Computed values

compound & symmetry & system & theory & result & experimental value \\
\hline
vacancy-ordered double perovskite Rb$_{2}$TeCl$_{6}$ & - & (001) in-plane biaxial strain of -2.4% & DFT-PBE & lowest optical phonon at the zone centre (negative if imaginary) -29.58 cm⁻¹; mean electronic relative permittivity 3.177; long-wavelength refractive index (mean over directions) 1.782; birefringence (extraordinary less ordinary index) -0.004 & unstrained Rb2TeCl6 (K2PtCl6 type, Fm-3m): refractive index = 1.867 (at 589 nm) \\
Sn$_{2}$GeSeTe$_{2}$ & #164 & - & PET-OMat-S (machine-learned potential) & lowest optical phonon at the zone centre (negative if imaginary) -58.24 cm⁻¹ & - \\
AgHgN & P-6m2 & - & DFT-PBEsol & lowest optical phonon at the zone centre (negative if imaginary) 51.74 cm⁻¹ & - \\
Cu2O & Pn-3m & - & PET-OMat-S (machine-learned potential) & lowest optical phonon at the zone centre (negative if imaginary) 43.23 cm⁻¹ & - \\
MoReS4 & - & sheet, +3% biaxial strain in its plane & DFT (LDA) & lowest optical phonon at the zone centre (negative if imaginary) 118.3 cm⁻¹ & - \\
Al$_{2}$NP & #156 & ε$_{biax}$ = +2% in the (0001) plane, all other strains zero & PBEsol+D3(BJ) & lowest optical phonon at the zone centre (negative if imaginary) 142.2 cm⁻¹ & - \\
HfVSi$_{4}$ & #38 & - & SevenNet-0 (machine-learned potential) & lowest optical phonon at the zone centre (negative if imaginary) 101.4 cm⁻¹ & - \\
GaAl$_{2}$P$_{3}$ & #44 & - & GFN1-xTB (tight binding) & lowest optical phonon at the zone centre (negative if imaginary) 99.93 cm⁻¹ & - \\
ordered Mg$_{0.5}$Hg$_{0.5}$Se & #160 & (0001) in-plane biaxial strain of -1.6% & MACE-MPA-0 (machine-learned potential) & lowest optical phonon at the zone centre (negative if imaginary) 35.11 cm⁻¹ & - \\
Pb$_{2}$TiRuO$_{6}$ & #123 & - & DFT-PBEsol & lowest optical phonon at the zone centre (negative if imaginary) -60.39 cm⁻¹ & - \\
RuFeS$_{4}$ & #10 & - & DFT-PBEsol & lowest optical phonon at the zone centre (negative if imaginary) 182.5 cm⁻¹ & - \\
Ti$_{2}$MoPt & #225 & - & rev-vdW-DF2 & lowest optical phonon at the zone centre (negative if imaginary) 182.3 cm⁻¹ & - \\
InTe & #194 & - & PBE+D3 & lowest optical phonon at the zone centre (negative if imaginary) 22.64 cm⁻¹ & - \\
Al4PSb3 & P-4m2 & +1.5% shear strain between [001] and [110] & PET-MAD-S 1.6 (machine-learned potential) & lowest optical phonon at the zone centre (negative if imaginary) 61.69 cm⁻¹ & - \\
TlO$_{4}$I & #216 & - & DFT-PBE & lowest optical phonon at the zone centre (negative if imaginary) -106.4 cm⁻¹ & - \\
NaHF2 & R-3m & -3.6% uniaxial strain along [0001], other dimensions held & DFT-PBEsol & lowest optical phonon at the zone centre (negative if imaginary) 165.0 cm⁻¹; mean electronic relative permittivity 1.737 & - \\